GaInTe₂ (#186) was studied in PBE+D3(BJ), where its volume equals 32.6 Å³/atom.